{"compound": "Hg₄PbSe₄Te", "space_group": "Imm2, orthorhombic", "method": "r2SCAN", "theoretical E_gap [eV]": 0.18}